formula	symmetry	method	remark	highest phonon wavenumber at q = 0 (without LO–TO splitting) [1/cm]
CrHfMo2	P2/m	GGA-PBEsol	without LO-TO splitting	257